Calculated properties

Crystal	Space group	System	Theory	Remark	Surface energy [J/m2]
LaNi4Si2	I4/mcm	(101) surface, 7.7 Å film	OFR2	doubtful: it includes the strain energy of another functional's geometry	1.7
CsRbCaCl4	No. 107	(100) facet, 5.3 Å film	r²SCAN	-	0.2